First-principles data

AuPd2Ba5 (I4/mcm); r²SCAN; absorptive part of the interband relative permittivity at 0.5 eV: 65; absorptive part of the interband relative permittivity at 0.75 eV: 37; absorptive part of the interband relative permittivity at 1 eV: 28; absorptive part of the interband relative permittivity at 1.25 eV: 20; absorptive part of the interband relative permittivity at 1.5 eV: 16; absorptive part of the interband relative permittivity at 2 eV: 11
Sc2ZrGa4 (I4/mmm); r²SCAN; absorptive part of the interband relative permittivity at 0.5 eV: 30; absorptive part of the interband relative permittivity at 0.75 eV: 15; absorptive part of the interband relative permittivity at 1 eV: 11; absorptive part of the interband relative permittivity at 1.25 eV: 12; absorptive part of the interband relative permittivity at 1.5 eV: 17; absorptive part of the interband relative permittivity at 2 eV: 18
CuPdMgSc (F-43m); r²SCAN; absorptive part of the interband relative permittivity at 0.5 eV: 113; absorptive part of the interband relative permittivity at 0.75 eV: 26; absorptive part of the interband relative permittivity at 1 eV: 9.7; absorptive part of the interband relative permittivity at 1.25 eV: 5.5; absorptive part of the interband relative permittivity at 1.5 eV: 4.0; absorptive part of the interband relative permittivity at 2 eV: 3.6
Ti2MoRu (P4/mmm); r²SCAN; absorptive part of the interband relative permittivity at 0.5 eV: 86; absorptive part of the interband relative permittivity at 0.75 eV: 47; absorptive part of the interband relative permittivity at 1 eV: 21; absorptive part of the interband relative permittivity at 1.25 eV: 18; absorptive part of the interband relative permittivity at 1.5 eV: 22; absorptive part of the interband relative permittivity at 2 eV: 26
Pt4Pd3Zr2 (C2/m); r²SCAN; absorptive part of the interband relative permittivity at 3 eV: 18; absorptive part of the interband relative permittivity at 5 eV: 9.8
HfNbCAs (P63mc); r²SCAN; absorptive part of the interband relative permittivity at 0.5 eV: 56; absorptive part of the interband relative permittivity at 0.75 eV: 44; absorptive part of the interband relative permittivity at 1 eV: 37; absorptive part of the interband relative permittivity at 1.25 eV: 32; absorptive part of the interband relative permittivity at 1.5 eV: 28; absorptive part of the interband relative permittivity at 2 eV: 17
Rb2RhBr2Cl4 (I4/mmm); r2SCAN+rVV10; absorptive part of the interband relative permittivity at 0.5 eV: 0.88; absorptive part of the interband relative permittivity at 0.75 eV: 0.93; absorptive part of the interband relative permittivity at 1 eV: 0.58; absorptive part of the interband relative permittivity at 1.25 eV: 0.35; absorptive part of the interband relative permittivity at 1.5 eV: 0.36; absorptive part of the interband relative permittivity at 2 eV: 0.13
AlGaSr (P4/nmm); r²SCAN; absorptive part of the interband relative permittivity at 3 eV: 15; absorptive part of the interband relative permittivity at 5 eV: 4.6
Os2Pr (Fd-3m); r²SCAN; absorptive part of the interband relative permittivity at 3 eV: 13; absorptive part of the interband relative permittivity at 5 eV: 9.0
PdCa2Ge3 (Fmmm); r²SCAN; absorptive part of the interband relative permittivity at 3 eV: 12; absorptive part of the interband relative permittivity at 5 eV: 6.4
V5Rh4Ir (P4/mmm); r²SCAN; absorptive part of the interband relative permittivity at 3 eV: 25; absorptive part of the interband relative permittivity at 5 eV: 10
InRu6Ta5 (P2/m); r²SCAN; absorptive part of the interband relative permittivity at 0.5 eV: 70; absorptive part of the interband relative permittivity at 0.75 eV: 39; absorptive part of the interband relative permittivity at 1 eV: 27; absorptive part of the interband relative permittivity at 1.25 eV: 24; absorptive part of the interband relative permittivity at 1.5 eV: 26; absorptive part of the interband relative permittivity at 2 eV: 26
AlGe (Cm); r²SCAN; absorptive part of the interband relative permittivity at 0.5 eV: 4.5; absorptive part of the interband relative permittivity at 0.75 eV: 11; absorptive part of the interband relative permittivity at 1 eV: 8.3; absorptive part of the interband relative permittivity at 1.25 eV: 6.4; absorptive part of the interband relative permittivity at 1.5 eV: 6.6; absorptive part of the interband relative permittivity at 2 eV: 11
Rh5NiS8 (F-43m); r²SCAN; absorptive part of the interband relative permittivity at 0.5 eV: 69; absorptive part of the interband relative permittivity at 0.75 eV: 20; absorptive part of the interband relative permittivity at 1 eV: 7.1; absorptive part of the interband relative permittivity at 1.25 eV: 6.6; absorptive part of the interband relative permittivity at 1.5 eV: 12; absorptive part of the interband relative permittivity at 2 eV: 16
Cu6Mg2As5 (I4/mmm); r²SCAN; absorptive part of the interband relative permittivity at 3 eV: 9.5; absorptive part of the interband relative permittivity at 5 eV: 9.1
AuMg4Ba (Pmma); r²SCAN; absorptive part of the interband relative permittivity at 3 eV: 6.8; absorptive part of the interband relative permittivity at 5 eV: 2.0
In3Sb2 (P-3m1); r2SCAN+rVV10; absorptive part of the interband relative permittivity at 3 eV: 13; absorptive part of the interband relative permittivity at 5 eV: 4.4
RhUS3 (Pnma); r²SCAN; absorptive part of the interband relative permittivity at 3 eV: 9.6; absorptive part of the interband relative permittivity at 5 eV: 7.7
AuPdZrMg (F-43m); r²SCAN; absorptive part of the interband relative permittivity at 3 eV: 8.2; absorptive part of the interband relative permittivity at 5 eV: 9.2
Sn2Ti6P (P-62m); r²SCAN; absorptive part of the interband relative permittivity at 3 eV: 15; absorptive part of the interband relative permittivity at 5 eV: 11
Ni7GeP2 (I4/mmm); r²SCAN; absorptive part of the interband relative permittivity at 3 eV: 8.0; absorptive part of the interband relative permittivity at 5 eV: 7.4
Ba5Pd6 (Cmmm); r²SCAN; absorptive part of the interband relative permittivity at 0.5 eV: 35; absorptive part of the interband relative permittivity at 0.75 eV: 29; absorptive part of the interband relative permittivity at 1 eV: 23; absorptive part of the interband relative permittivity at 1.25 eV: 16; absorptive part of the interband relative permittivity at 1.5 eV: 14; absorptive part of the interband relative permittivity at 2 eV: 11
La4CaSb5 (Immm); r2SCAN+rVV10; absorptive part of the interband relative permittivity at 0.5 eV: 20; absorptive part of the interband relative permittivity at 0.75 eV: 11; absorptive part of the interband relative permittivity at 1 eV: 11; absorptive part of the interband relative permittivity at 1.25 eV: 9.9; absorptive part of the interband relative permittivity at 1.5 eV: 8.7; absorptive part of the interband relative permittivity at 2 eV: 7.2
MgLa8 (I4/mmm); r²SCAN; absorptive part of the interband relative permittivity at 3 eV: 7.1; absorptive part of the interband relative permittivity at 5 eV: 3.0
Zn4PtRh2 (I4/mmm); r²SCAN; absorptive part of the interband relative permittivity at 0.5 eV: 39; absorptive part of the interband relative permittivity at 0.75 eV: 17; absorptive part of the interband relative permittivity at 1 eV: 26; absorptive part of the interband relative permittivity at 1.25 eV: 29; absorptive part of the interband relative permittivity at 1.5 eV: 27; absorptive part of the interband relative permittivity at 2 eV: 29
Hf4Al11Si (Pmmm); r²SCAN; absorptive part of the interband relative permittivity at 3 eV: 18; absorptive part of the interband relative permittivity at 5 eV: 12
La4SI5 (C2/m); r2SCAN+rVV10; absorptive part of the interband relative permittivity at 3 eV: 2.2; absorptive part of the interband relative permittivity at 5 eV: 4.4
ZnAu4Y2 (C2/m); r²SCAN; absorptive part of the interband relative permittivity at 3 eV: 13; absorptive part of the interband relative permittivity at 5 eV: 6.6
Pt2Sb (C2/m); r²SCAN; absorptive part of the interband relative permittivity at 0.5 eV: 94; absorptive part of the interband relative permittivity at 0.75 eV: 60; absorptive part of the interband relative permittivity at 1 eV: 39; absorptive part of the interband relative permittivity at 1.25 eV: 31; absorptive part of the interband relative permittivity at 1.5 eV: 26; absorptive part of the interband relative permittivity at 2 eV: 21
Ti3Pt2Ga3 (P-62m); r²SCAN; absorptive part of the interband relative permittivity at 3 eV: 14; absorptive part of the interband relative permittivity at 5 eV: 13
PtV3C (Pm-3m); r²SCAN; absorptive part of the interband relative permittivity at 3 eV: 21; absorptive part of the interband relative permittivity at 5 eV: 10
CoWP8 (P-31c); r²SCAN; absorptive part of the interband relative permittivity at 0.5 eV: 8.2; absorptive part of the interband relative permittivity at 0.75 eV: 13; absorptive part of the interband relative permittivity at 1 eV: 13; absorptive part of the interband relative permittivity at 1.25 eV: 14; absorptive part of the interband relative permittivity at 1.5 eV: 13; absorptive part of the interband relative permittivity at 2 eV: 20